Calculated properties

When the conversion of adsorbed Al(C2H5)2 and adsorbed Ta(CH3)3Cl2 into adsorbed Al(C2H5)2Cl and adsorbed Ta(CH3)3Cl on Al-terminated Al3Ta(110) is calculated with rev-vdW-DF2, the TS Ta···Cl distance (bond cleavage) is 3.00 Å, the Al-Cl separation at the saddle point for the nascent bond is 3.74 Å, the magnitude of the imaginary frequency at the transition state in the rigid-slab approximation is 68 cm-1, the net atomic Bader charges summed over the adsorbate in the transition state is -1.99 e and the zero-point energy correction to the forward activation energy is 0.05 eV.

We ran r2SCAN+rVV10//rev-vdW-DF2 on the splitting of adsorbed O2 into 2 adsorbed oxygen atoms on the rhodium (111) surface carrying 3.0 CH2CHCH2 species per square nanometer (1.01 nm² of surface per periodic cell) (remark: not checked against measurements; the slab's lower magnetic state isn't used) and found that its ΔrE for separately adsorbed species is -2.74 eV.